DFT results

SrAu4S3 (P2_1/m) was studied in r2SCAN+rVV10, where its theoretical band gap Eg equals 0.63 eV.
Cu2RhIrRe2S8 (I-4) was studied in DFT-HSE06, where its theoretical band gap Eg equals 1.37 eV.
Within DFT-r2SCAN, Ca2PtGeP4 (P2/c) is found to have a theoretical band gap Eg of 0.00 eV.
Within r2SCAN+rVV10, BiAuO(SO4) (Pbca) is found to have a theoretical band gap Eg of 2.72 eV.